formula & system & functional & remark & result \\
\hline
amorphous indium gallium oxide with an atomic In:Ga ratio of 3:1 & O atom (bonded to 2 In and 2 Ga at 1.90 to 2.19 Å), pristine, quenched model 1 & DFT-r2SCAN & such values missed their lab check; a learned potential made the glass & quadrupole coupling C_Q of ¹⁷O 2.35 MHz; field-gradient asymmetry η 0.33 \\
non-crystalline InGaZnO$_{4}$ formed by cooling at 3 kelvin per picosecond & O atom (bonded to 2 In and 3 Zn; to 2 In and 2 Zn without the defect; 2.77 Å from the defect) at an O vacancy (charge 0; the missing O was bonded to 1 In, 1 Ga and 2 Zn; nearest metals Zn at 1.4 Å, Zn at 1.7 Å, In at 2.3 Å, Ga at 2.7 Å and Ga at 3.1 Å) & HSE06 on r2SCAN geometries & such values missed their lab check; a learned potential made the glass; includes a lasting rearrangement of the glass & quadrupole coupling C_Q of ¹⁷O -1.63 MHz \\
amorphous indium zinc oxide with an atomic In:Zn ratio of 1:3 & O atom (bonded to 1 In and 3 Zn; 3.13 Å from the defect) at interstitial H (charge -1; as H on metal; nearest metals Zn at 1.7 Å, In at 1.9 Å, Zn at 2.6 Å, Zn at 2.8 Å and Zn at 3.2 Å) & HSE06 on r2SCAN geometries & such values missed their lab check; a learned potential made the glass; usually not the lowest form at this charge; the sign means little, as η is near 1 & quadrupole coupling C_Q of ¹⁷O 1.50 MHz \\
amorphous In-Ga-Zn oxide (In:Ga:Zn = 1:1:4) & O atom (bonded to 2 In and 2 Zn; 3.27 Å from the defect) at an O vacancy (charge +2; the missing O was bonded to 2 In and 2 Zn; nearest metals Zn at 2.4 Å, In at 2.4 Å, In at 2.4 Å, Zn at 2.9 Å and Zn at 3.4 Å) & HSE06 on r2SCAN geometries & such values missed their lab check; a learned potential made the glass & quadrupole coupling C_Q of ¹⁷O -3.12 MHz \\
In-Ga-Zn oxide (amorphous, 1:1:2 metal atomic ratio) & O atom (bonded to 1 In and 2 Ga at 1.83 to 2.05 Å), pristine, quenched model 5 & DFT-r2SCAN & such values missed their lab check; a learned potential made the glass & quadrupole coupling C_Q of ¹⁷O 5.13 MHz; field-gradient asymmetry η 0.20 \\
amorphous In-Ga-Zn oxide (In:Ga:Zn = 2:2:1) & O atom (bonded to 1 Ga and 2 Zn at 1.83 to 1.93 Å), defect-free, quenched sample 7 & r2SCAN with semicore states & such values missed their lab check; a learned potential made the glass & quadrupole coupling C_Q of ¹⁷O 4.73 MHz \\
In-Ga-Zn oxide (amorphous, 2:1:1 metal atomic ratio) & O atom (bonded to 1 In, 1 Ga and 1 Zn; 3.33 Å from the defect) at an O vacancy (charge 0; the missing O was bonded to 2 In and 1 Ga; nearest metals In at 1.6 Å, In at 1.8 Å, In at 2.7 Å, Ga at 2.8 Å and Ga at 3.4 Å) & DFT-r2SCAN & such values missed their lab check; a learned potential made the glass & quadrupole coupling C_Q of ¹⁷O 5.70 MHz; field-gradient asymmetry η 0.41 \\
amorphous In-Ga-Zn oxide (In:Ga:Zn = 2:1:3) & O atom (bonded to 3 In; to 3 In and 1 Zn without the defect; 1.52 Å from the defect) at an O vacancy holding two H (charge +2; as one H on metal and a hydroxyl; the missing O was bonded to 1 In and 2 Zn; nearest metals Zn at 1.9 Å, In at 2.2 Å, Zn at 2.4 Å, In at 3.1 Å and Zn at 3.6 Å) & DFT-r2SCAN & such values missed their lab check; a learned potential made the glass & quadrupole coupling C_Q of ¹⁷O 3.70 MHz; field-gradient asymmetry η 0.63 \\
amorphous In-Zn oxide (In:Zn = 5:1) & O atom (bonded to 3 In and 1 Zn; 3.29 Å from the defect) at an O vacancy (charge 0; the missing O was bonded to 4 In; nearest metals In at 1.8 Å, In at 2.0 Å, In at 2.8 Å, In at 2.8 Å and In at 3.7 Å) & HSE06 on r2SCAN geometries & such values missed their lab check; a learned potential made the glass; the structure isn't a minimum in HSE06; it may ionize in a larger cell; includes a lasting rearrangement of the glass & quadrupole coupling C_Q of ¹⁷O 4.21 MHz \\
amorphous In-Ga-Zn oxide (In:Ga:Zn = 5:1:6) & O atom (bonded to 2 In, 1 Ga and 1 Zn; 3.05 Å from the defect) at an O vacancy holding one H (charge +1; as H on metal; the missing O was bonded to 1 In and 3 Zn; nearest metals Zn at 1.8 Å, In at 2.1 Å, Zn at 2.4 Å, Zn at 2.4 Å and In at 3.6 Å) & LAK on r2SCAN geometries & such values missed their lab check; a learned potential made the glass & quadrupole coupling C_Q of ¹⁷O 1.64 MHz \\
In-Ga-Zn oxide (amorphous, 2:3:1 metal atomic ratio) & O atom (bonded to 3 In at 2.08 to 2.18 Å), pristine, quenched model 1 & DFT-r2SCAN & such values missed their lab check; a learned potential made the glass & quadrupole coupling C_Q of ¹⁷O -4.41 MHz; field-gradient asymmetry η 0.76 \\
amorphous indium zinc oxide with an atomic In:Zn ratio of 1:2 & O atom (bonded to 2 In and 1 Zn; 3.99 Å from the defect) at an O vacancy holding one H (charge -1; as H on metal; the missing O was bonded to 2 In and 2 Zn; nearest metals Zn at 1.9 Å, Zn at 2.0 Å, In at 2.2 Å, In at 2.4 Å and Zn at 3.3 Å) & HSE06 on r2SCAN geometries & such values missed their lab check; a learned potential made the glass; it may ionize in a larger cell; metals trap two of the electrons, and in HSE06 such forms are almost never as stable as charge +1; the sign means little, as η is near 1 & quadrupole coupling C_Q of ¹⁷O 2.28 MHz \\